PET-OMAD-S (machine-learned potential) run on Ge8NbTa2W (space group Pmmm) finished: Hill shear modulus = 109.3 GPa, Young's modulus E in the Hill approximation = 265.8 GPa